Simulation summary

W2MoS5Se in Cm was studied in PET-OMat-S+D3(BJ) (machine-learned potential), where its shear modulus (VRH average) equals 36.45 GPa, its VRH-averaged elastic modulus E equals 89.89 GPa and its Poisson's ratio (Voigt–Reuss–Hill average) equals 0.233.
The (10-11) surface of NaIn2 in P6/mmm (5.5 Å film) was studied in r2SCAN meta-GGA (remark: doubtful: it includes the strain energy of another functional's geometry), where its surface formation energy equals 0.39 J/m².
Within PBE+D3(BJ), Ga7FeSe8 in P3m1 (close pair) (remark: doubtful: the moment doesn't fit the electron count, so bands are partly filled on this k-mesh) is found to have a total spin moment per cell of 6.117 μB and a maximum spin magnetic moment on a single atom of 2.615 μB.
A (110) slab of NbW$_4$ in I4/mmm, tetragonal (6.7 Å film) was studied in PET-OMAD-S (machine-learned potential), where its surface formation energy equals 3.28 J/m².
Within DFT (PBEsol), a neutral Pb vacancy in Pb2SSe in R-3m (28-atom cell, from the pure elements) (remark: doubtful) is found to have an energy of formation of 1.84 eV.
Within DFT-LDA, a freestanding sheet of lead bromide in Cmce, orthorhombic (2 layers) is found to have an EA of 4.49 eV.
Within DFT (PBEsol), Nb on the Ti site in TiSi$_2$O$_6$ in C2, monoclinic (1 in 4) is found to have a theoretical largest E$_g$ near the Fermi energy of 4.199 eV and a theoretical energy gap between occupied and unoccupied states of 0.100 eV.
Within PET-OMat-S (machine-learned potential), a neutral Cd vacancy (site 2 of 2) in Cd2HgZn3Te6 in P3m1 (36-atom cell, from the pure elements) is found to have an energy of formation of 2.05 eV.
Within PET-OMAD-S (machine-learned potential), BaPbGe$_2$ in C2/m, monoclinic (remark: doubtful: the cell and its end members may not have kept one structure) is found to have an alloy formation enthalpy from the R$\bar{3}$m parent compounds BaPb$_3$ and BaGe$_3$ of 62.22 meV/atom.
Within PET-OMAD-S (machine-learned potential), ordered Cd$_{0.5}$Zn$_{0.5}$Se in P3m1, trigonal is found to have an atomic volume of 25.2 Å³ per atom.
Within DFT (PBEsol), PbSiGe$_2$ in Cm, monoclinic is found to have a density of 6.094 g cm⁻³, a ⟨d$_{NN}$⟩ of 2.508 angstrom, a lattice parameter along the a axis of 13.81 angstrom, a length of lattice vector b of 4.151 angstrom, a unit cell dimension c of 11.98 angstrom and a cell angle beta (conventional cell) of 115.1 deg.
The (111) surface of L12 Ni3Fe in Pm-3m (6.0 Å film) was studied in PW91 (remark: doubtful: it includes the strain energy of another functional's geometry), where its surface formation energy equals 1.99 J/m².